| Compound | Space group | System | Method | Remark | Result |
|---|---|---|---|---|---|
| Y₄AgAuZn₂ | Pmm2 | - | MACE-MPA-0 (machine-learned potential) | - | shear modulus (Hill average) 32.14 GPa; Young's modulus (Hill average) 82.61 GPa; Poisson's ratio (Hill average) 0.285; longitudinal speed of sound in a polycrystal 3.909 km/s; transverse speed of sound in a polycrystal 2.142 km/s; elastic Debye temperature 248.4 K |
| CaAu₅Ga₂ | Immm | same cell size and shape as CaAu₅Si₂ | r2SCAN | - | mean distance to the nearest neighbour 2.541 Å; mean distance from the Ga site to its 7 nearest neighbours 2.644 Å |
| Pt4AuNi5 | P4/mmm | - | PBEsol | without LO-TO splitting | highest zone-center phonon 247 cm-1 |
| Mn₃CuAl₄ | Pmmm | +1.2% biaxial strain parallel to (001) | PBEsol | - | volume 12.7 Å³/atom |